Simulation summary

## TaSb2 (001) [C2/m] with an Os (0001) [P63/mmc] overlayer, fit 4
r²SCAN+rVV10 results
work of separation: 4.11 J/m²
shortest distance across: 2.51 Å
contact potential: 1.75 eV

## Bi2TeO5 (100) [Aem2] with a LiF (100) [Fm-3m] overlayer
r²SCAN+rVV10 results
work of separation: 0.381 J/m²
shortest distance across: 2.11 Å
interface dipole: 0.244 eV

## CdZnTe2 (100) [P-4m2] [zincblende (110)] with a BaF2 (110) [Fm-3m] overlayer, fit 3
r²SCAN+rVV10 results
work of separation: 0.263 J/m²
shortest distance across: 2.25 Å
interface dipole: -1.43 eV

## Tl2O (0001) [R-3m] with a CdS (10-10) [P63mc] overlayer
r²SCAN+rVV10 results
work of separation: 0.347 J/m²
shortest distance across: 3.08 Å
interface dipole: 0.855 eV

## NaBr (100) [Fm-3m] with a Ni3P (110) [I-4] overlayer
r²SCAN+rVV10 results
remark: this method failed a lab check: work of separation
work of separation: 0.462 J/m²

## MgO (100) [Fm-3m] with a Ti3Al (0001) [P63/mmc] overlayer, fit 2
r²SCAN+rVV10 results
remark: this method failed a lab check: work of separation
work of separation: 1.10 J/m²

## GeO2 (110) [P42/mnm] with a Ni3C (01-12) [R-3c] overlayer, fit 2
r²SCAN+rVV10 results
remark: this method failed a lab check: work of separation
work of separation: 1.69 J/m²

## LuN (100) [Fm-3m] with a RbCl (100) [Fm-3m] overlayer
r²SCAN+rVV10 results
work of separation: 0.371 J/m²
shortest distance across: 3.01 Å
interface dipole: -1.30 eV

## P63/mmc MoS2(0001) on Immm Na2PtO2(001)
r²SCAN+rVV10 results
work of separation: 0.455 J/m²
shortest distance across: 2.86 Å
interface dipole: 1.72 eV

## R3m NiS(02-21) on F-43m BeTe(110)
r²SCAN+rVV10 results
remark: this method failed a lab check: work of separation
work of separation: 0.721 J/m²

## SrO2 (001) [I4/mmm] with a BaSe (100) [Fm-3m] overlayer
r²SCAN+rVV10 results
work of separation: 0.434 J/m²
shortest distance across: 2.68 Å
interface dipole: 0.140 eV

## KBrO3 (11-20) [R3m] with a Li2Se (111) [Fm-3m] overlayer
r²SCAN+rVV10 results
work of separation: 0.433 J/m²
shortest distance across: 1.91 Å
interface dipole: 0.249 eV